Formula  Symmetry  Functional  Static εr
ZnZrNb₂O₈  P2  r2SCAN  32.7
Na₃AlP₂  Ibam  r2SCAN  14.9
melilite-type Dy₂Be₂GeO₇  -  r2SCAN  12.0
LiFeSe₄O₁₀  Pnc2  r²SCAN+U and HSE06  12.4